SOGGA gives the CaO4Y(010) surface (No. 8) (slab thickness = 7.5 Å) an ionization energy of 4.94 eV.
r2SCAN meta-GGA predicts that a sheet of MnPt2Se6 (C2/m) (1 layer) has an ionization energy of 5.64 eV.
HISS gives the (010) surface of SrAu2SiSe4 (I222) (15.4 Å film) an ionization energy of 6.12 eV.
TASK predicts that the FInO3Se(100) surface (No. 2) (slab thickness = 8.2 Å) has an ionization energy of 7.87 eV.
GAM gives the CdHg4STe4(100) surface (No. 44) (slab thickness = 4.5 Å) an ionization energy of 5.12 eV.
DFT-LDA predicts that the (0001) surface of Ca3InN3 (P63/m) (12.5 Å film) has an ionization energy of 4.37 eV.
r2SCAN+D3(BJ) predicts that a two-dimensional structure of Hf2S10Ti2Zr (No. 12) (1-layer-thick film) has an ionization energy of 6.47 eV.
HSE12s predicts that the (11-20) surface of NaBeP (P-6m2) (3.7 Å film) has an ionization energy of 3.58 eV.
vdW-DF-cx predicts that the (010) surface of Sr2ZnNBi (P21/m) (4.2 Å film) has an ionization energy of 1.87 eV.
GGA-PBEsol gives the (11-20) surface of Pb4SnS4Te (R3m) (8.5 Å film) an ionization energy of 4.42 eV.
r2SCAN meta-GGA predicts that a two-dimensional structure of SeSnTeZn (No. 186) (1-layer-thick film) (remark: doubtful) has an ionization energy of 6.30 eV.
HSE06 hybrid DFT gives the (110) surface of Lu2Ge2O7 (C2/m) (10.7 Å film) an ionization energy of 7.94 eV.
GGA-PBEsol gives a (100) film of BaAl2S4 (about 8 Å thick (on the ordered crystal's own axes), with Te for the outermost S) an ionization energy of 5.78 eV.
WC gives the BiLiSr(100) surface (No. 62) (slab thickness = 4.0 Å) an ionization energy of 2.79 eV.
HSE06 hybrid DFT predicts that the CdHgTe2(110) surface (No. 122) (slab thickness = 6.9 Å) has an ionization energy of 5.52 eV.
vdW-DF2 predicts that the (010) surface of Pb3Zn2S5 (C2/m) (8.2 Å film) has an ionization energy of 5.35 eV.
HSE06 hybrid DFT predicts that the BeHgS4Zn2(11-20) surface (No. 160) (slab thickness = 9.4 Å) has an ionization energy of 6.40 eV.
r2SCAN+rVV10 gives the Al2InN4Sc(010) surface (No. 12) (slab thickness = 7.6 Å) an ionization energy of 4.33 eV.
SCAN+rVV10 predicts that the F6FeY(100) surface (No. 12) (slab thickness = 13.1 Å) has an ionization energy of 9.01 eV.
TASK gives the (11-20) surface of ScSH (P-6m2) (6.9 Å film) an ionization energy of 5.48 eV.
r2SCAN meta-GGA predicts that the Br4HgTi2(010) surface (No. 12) (slab thickness = 5.2 Å) has an ionization energy of 4.25 eV.
vdW-DF2 gives a two-dimensional structure of Br6ReTl2 (No. 12) (1-layer-thick film) (remark: not the ground state) an ionization energy of 5.96 eV.
GGA-PBEsol predicts that the stannous sulfide(110) surface (No. 87) (slab thickness = 11.8 Å) has an ionization energy of 5.33 eV. In the lab, SnS (Pnma) shows an ionisation energy of 4.71 eV (single crystal, 300 K, XPS).
GGA-PBEsol gives the B2C2Ca(100) surface (No. 140) (slab thickness = 8.0 Å) an ionization energy of 5.17 eV.
r2SCAN+rVV10 gives the Ba2CuGe2O7(100) surface (No. 113) (slab thickness = 4.2 Å) an ionization energy of 4.92 eV.
r2SCAN+SOC gives the Au5BiS4(100) surface (No. 2) (slab thickness = 12.1 Å) an ionization energy of 5.26 eV.
r2SCAN meta-GGA gives the alpha-lithium iridate(010) surface (slab thickness = 8.4 Å) an ionization energy of 5.51 eV.
revTPSS predicts that the CdPb4S5(100) surface (No. 71) (slab thickness = 8.2 Å) (remark: doubtful: the cells may differ in a second way, such as a distortion that only some of them made, so their differences needn't come from the stated change) has an ionization energy of 4.71 eV.
r2SCAN meta-GGA predicts that the Ag2BaS2Se2Sn(100) surface (No. 5) (slab thickness = 4.1 Å) has an ionization energy of 5.81 eV.
r2SCAN meta-GGA gives the GeSi3(110) surface (No. 122) (H-capped slab of thickness 15.5 Å) an ionization energy of 4.66 eV.
r2SCAN meta-GGA predicts that the (100) surface of RbNa2Bi (Pmmn) (10.9 Å film) has an ionization energy of 3.25 eV.
rev-vdW-DF2 gives a two-dimensional structure of BrH2Lu (No. 166) (number of layers: 2) an ionization energy of 4.83 eV.